DFT results

Compound & Space group & Case & Theory & Remark & Result & experiment \\
\hline
GaSb & - & two-dimensional crystal & WC & doubtful & density of states within about 0.2 eV of the Fermi level 0.224 states/eV per atom & - \\
Ti$_3$VWC$_5$ & R3m & +4.5% shear strain between [0001] and [1-100] & PBEsol & - & density of states within about 0.2 eV of the Fermi level 0.401 states/eV per atom & - \\
CoZnO$_2$ & P3m1 & +1.5% biaxial strain in the (0001) plane & PBE & not the ground state; doubtful & density of states within about 0.2 eV of the Fermi level 0.358 states/eV per atom; spin polarisation near the Fermi level -95.91 % & - \\
Pt$_4$GeSi & P$\bar{6}$m2 & at 2.5 GPa & r2SCAN & - & density of states within about 0.2 eV of the Fermi level 0.439 states/eV per atom & - \\
In & I$\bar{4}$3d & -3% biaxial strain in the (001) plane & r2SCAN & - & density of states within about 0.2 eV of the Fermi level 0.465 states/eV per atom; mean in-plane stress, positive in tension -1.080 GPa & - \\
Nb$_2$CSi & R$\bar{3}$m & - & PBEsol & - & density of states within about 0.2 eV of the Fermi level 0.674 states/eV per atom; mean Fermi velocity 4.856 10⁵ m/s & - \\
WRuIr$_2$ & Pmm2 & - & PBE & - & density of states within about 0.2 eV of the Fermi level 0.612 states/eV per atom; mean Fermi velocity 4.846 10⁵ m/s & - \\
TiSi$_2$C$_2$Sn & P3m1 & - & PBEsol & - & density of states within about 0.2 eV of the Fermi level 0.430 states/eV per atom; largest spin moment on one atom 0.221 μB & - \\
Mg$_3$Li$_2$Au & P$\bar{3}$m1 & - & PBEsol & - & density of states within about 0.2 eV of the Fermi level 0.341 states/eV per atom & - \\
InB3Sb4 & R3m & - & LDA & doubtful & density of states within about 0.2 eV of the Fermi level 0.285 states/eV per atom & - \\
NaTiO2 & R3m & - & r2SCAN & - & density of states within about 0.2 eV of the Fermi level 0.486 states/eV per atom; mean Fermi velocity 3.191 10⁵ m/s & - \\
Sc$_6$VTe$_2$ & P$\bar{6}$2m & - & LDA & - & density of states within about 0.2 eV of the Fermi level 0.755 states/eV per atom & - \\
Ni$_2$GeSi & P2$_1$ & - & r2SCAN & - & density of states within about 0.2 eV of the Fermi level 0.334 states/eV per atom & - \\
Ti$_2$S$_3$Se & P3m1 & - & PBE+D3(BJ) & - & density of states within about 0.2 eV of the Fermi level 0.225 states/eV per atom & - \\
BaTi$_2$HfO$_6$ & R32 & - & PBE & - & density of states within about 0.2 eV of the Fermi level 0.366 states/eV per atom; spin polarisation near the Fermi level 59.08 %; largest spin moment on one atom 0.524 μB & - \\
CoAg & P-6m2 & -3% uniaxial strain along [11-20] & PBE & - & density of states within about 0.2 eV of the Fermi level 0.978 states/eV per atom; mean Fermi velocity 3.430 10⁵ m/s; spin polarisation near the Fermi level -70.06 %; largest spin moment on one atom 1.810 μB; energy relative to the unstrained cell 7.743 meV/atom; uniaxial stress, positive in tension -5.963 GPa & - \\
Pb$_2$TiNbO$_6$ & P4/mmm & - & PBEsol & - & density of states within about 0.2 eV of the Fermi level 0.268 states/eV per atom & - \\
LuNbSe$_6$ & - & two-dimensional crystal & r2SCAN & - & density of states within about 0.2 eV of the Fermi level 0.229 states/eV per atom & - \\
Au$_4$NCl & I$\bar{4}$m2 & at 16 GPa & LDA & - & density of states within about 0.2 eV of the Fermi level 0.204 states/eV per atom & - \\
NiFe & Pm$\bar{3}$m & - & RPBE+SOC & - & density of states within about 0.2 eV of the Fermi level 1.570 states/eV per atom; mean Fermi velocity 2.043 10⁵ m/s; largest spin moment on one atom 2.828 μB & Fe0.5Ni0.5 (alloy, Fm-3m): ordered moment 2.6 μB (for Fe, neutron diffraction and magnetometry) \\
CdSb$_4$ & P2$_1$/c & - & PBE & - & density of states within about 0.2 eV of the Fermi level 0.087 states/eV per atom & - \\
TiTaC$_2$ & P4/mmm & - & LDA & - & density of states within about 0.2 eV of the Fermi level 0.290 states/eV per atom; mean Fermi velocity 6.857 10⁵ m/s & - \\
TiVPbS6 & - & sheet & PBEsol & - & density of states within about 0.2 eV of the Fermi level 0.259 states/eV per atom & - \\
W$_4$Ag$_3$ & Fmm2 & -1.5% uniaxial strain along [001] & PBE & - & density of states within about 0.2 eV of the Fermi level 0.601 states/eV per atom; energy relative to the unstrained cell 2.341 meV/atom; uniaxial stress, positive in tension -3.065 GPa & - \\
ScTiCu$_2$ & P4/mmm & -1.2% biaxial strain in the (001) plane & LDA & - & density of states within about 0.2 eV of the Fermi level 1.202 states/eV per atom; mean Fermi velocity 2.275 10⁵ m/s; spin polarisation near the Fermi level 11.92 %; largest spin moment on one atom 0.346 μB & - \\
BaLaBi$_2$Sb$_2$ & Cm & - & PBE & - & density of states within about 0.2 eV of the Fermi level 0.633 states/eV per atom & - \\
Cd$_2$InAsO$_2$ & I4/mmm & - & r2SCAN & - & density of states within about 0.2 eV of the Fermi level 0.094 states/eV per atom & - \\
D023 ZrAl$_3$ & - & - & rSCAN & - & density of states within about 0.2 eV of the Fermi level 0.249 states/eV per atom & - \\
HgNO$_3$ & R3m & - & r2SCAN & - & density of states within about 0.2 eV of the Fermi level 0.246 states/eV per atom & - \\
Co$_2$RuSi & Fm$\bar{3}$m & on the lattice of Co2MnSi & PBE & - & density of states within about 0.2 eV of the Fermi level 1.346 states/eV per atom; mean Fermi velocity 2.105 10⁵ m/s; spin polarisation near the Fermi level -55.51 %; largest spin moment on one atom 1.239 μB & - \\
AlB$_3$N$_2$P$_2$ & P3m1 & -1.2% biaxial strain in the (0001) plane & r²SCAN+D3(BJ) & - & density of states within about 0.2 eV of the Fermi level 0.153 states/eV per atom; mean in-plane stress, positive in tension -8.033 GPa & - \\
LiYAgP$_2$ & Pmmm & +1% uniaxial strain along [010] & r2SCAN & - & density of states within about 0.2 eV of the Fermi level 0.323 states/eV per atom & - \\